Calculated properties

Pca2_1 HfO2 (100) slab in vacuum (6 cation layers), polar c axis, 1×2 surface cell (51 Å²), unpassivated, 2 Sm_Hf + 1 V_O per cell, Sm in the surface cation layer
functional: r2SCAN+rVV10
remark: this method missed its lab check; the doped film is only metastable; the doped film is only metastable with the dopants in the middle; includes a rearrangement of a face with the dopants in the middle
E_seg relative to the middle of the film (negative means favorable): -0.937 eV per Sm